Calculated properties

Calculations on BaIn$_2$PaBr$_8$ (P2/m) with r2SCAN+rVV10 yield a hole effective mass along the c axis of 46 m_e.
Calculations on Cu$_3$Cr$_8$GeS$_{16}$ (R3m) with DFT-HSE06 yield a calculated band gap of 0.0 eV.
With DFT-r2SCAN, we obtain for Mg$_3$Ga$_2$Sn (P4/mmm) a L* value of 88, an a* of 6, a b* coordinate in CIELAB colour space of -2 and a colour coordinate C* (CIELAB) of 6.
With r2SCAN+U+rVV10, we obtain for Fr3Fe2Cl8 (C2/m) an unsigned on-site spin magnetic moment (Fe, w/ SOC) of 3.72 μB and a net spin magnetisation including spin-orbit coupling of 8.99 μB per formula unit.
With DFT-r2SCAN, we obtain for KNa(O$_2$)$_3$ (P-1) a second-order elastic constant C$_{45}$ of 4.1 GPa, a second-order elastic constant C$_{46}$ of 1.0 GPa and a second-order elastic constant C$_{56}$ of 1.1 GPa.
Calculations on KNbOI$_4$ (C2) with r2SCAN+rVV10 yield a calculated band gap of 0.9 eV.
With DFT-r2SCAN, we obtain for HfTi3N2 (C2/m) an intraband plasma frequency of 2.44 eV, a Fermi-surface rms average of v$_F$ of 2.16 ×10⁵ m/s, a figure of merit ρ$_{0λ}$ of 19.4 ×10⁻¹⁶ Ω m², a ħω_p,min of 1.69 eV, a maximum plasma frequency of 3.17 eV and a resistivity × MFP along the best axis of 12.1 ×10⁻¹⁶ Ω m².
Calculations on FrLa$_2$CuS$_4$ (Cmcm) with r2SCAN+rVV10 yield a VB1–VB2 splitting of 0.00 eV.
Calculations on V$_5$Fe$_6$Al (Immm) with DFT-r2SCAN yield an occupation n_3d per V atom of 3.9, an occupied V 3d band centre relative to E$_F$ of -2.45 eV, an occupation n_3d per Fe atom of 6.8, an occupied Fe 3d band centre relative to E$_F$ of -2.82 eV, an occupation n_3p per Al atom of 2.8 and an occupied Al 3p band centre relative to E$_F$ of -3.52 eV.
With DFT-r2SCAN, we obtain for Ti6RuSn2 (P-62m) a formation energy of -0.4 eV atom⁻¹.
Calculations on TiVSe$_3$ (R-3) with DFT-r2SCAN yield a mean net atomic charge of Ti from Bader analysis of 1.68 e, a mean net atomic charge of V from Bader analysis of 1.29 e and a mean net atomic charge of Se from Bader analysis of -0.99 e.
With DFT-HSE06, we obtain for ZrNiIrAl (F-43m) a calculated band gap of 1.1 eV.